Computed values

| compound | functional | remark | log10 of the doping limit per cm³ |
|---|---|---|---|
| GaAs (dopant: Be, doping density: 10^17.4/cm³, growth: 800 °C at anion share 0.5) | VASP (PBEsol with hybrid band edges) | in holes, at the solubility limit | 19.95 |
| diamond (C) synthesized at 1700 °C with boron doping at a level of 10^20.05 cm⁻³ | VASP (PBEsol with hybrid band edges) | in holes, at the solubility limit | 17.76 |
| germanium–silicon containing 25% silicon and 10^19.4 gallium atoms/cm³, annealed at 650 °C following growth at 850 °C in a hydrogen ambient of 10^−1.5 bar | Our DFT code (r²SCAN) | in holes, at the solubility limit | 20.83 |
| GaSb with 10% AlSb, doped with 10^18.5 cm⁻³ Zn, grown at 525 °C with anion share 1 | VASP (PBEsol with hybrid band edges) | in holes, at the solubility limit | 20.29 |